## hexagonal In₃PO₄ (P6₃), Cd on the In site, in the growth limit that most favours this defect
r2SCAN with HSE06 band edges results
remark: further charges may be stable
formation energy with Fermi level in mid gap: 0.52 eV

## SrGeO3 (P21/c), (001) surface, ending in SrO over O
r²SCAN results
tensile surface stress averaged over directions: 0.3 N/m

## monoclinic BaC₂ (C2/c), (10-1) slab, terminated by C over Ba
r²SCAN results
filled surface states above valence top: 0.24 eV
tensile surface stress averaged over directions: 0.6 N/m

## hexagonal La₅Sb₃ (P6₃/mcm), (10-10) slab, terminated by Sb over La
r2SCAN+rVV10 results
surface energy: 1.0 J/m²